First-principles data

As2BiCa4 (I-42d) | r2SCAN+rVV10 | mean atomic volume: 27.2 Å³ per atom
Cl6KTl2V (R-3) | r2SCAN+U+rVV10 | mean atomic volume: 27.9 Å³ per atom
CoIn12La4 (Im-3m) | DFT (r2SCAN) | mean atomic volume: 25.6 Å³ per atom
Ga2I8PbU (P2/m) | r2SCAN+U | mean atomic volume: 44.2 Å³ per atom
Pb6S5Se (C2/m) | r2SCAN+rVV10 | mean atomic volume: 26.7 Å³ per atom
Ca2Ge3O8 (C2/m) | DFT (r2SCAN) | mean atomic volume: 11.6 Å³ per atom
Ca5Cu2Ga (I4/mcm) | DFT (r2SCAN) | mean atomic volume: 27.4 Å³ per atom
Ag2NaS4U (I-4m2) | DFT (r2SCAN) | mean atomic volume: 20.7 Å³ per atom